{"compound": "La₉CoNi₂Bi₃", "space_group": "No. 164", "method": "N12", "remark": "doubtful: it includes the strain energy of another functional's geometry", "E_mix (ref. La₃CoBi and La₃NiBi, both Pm-3m) [meV/atom]": 0.950}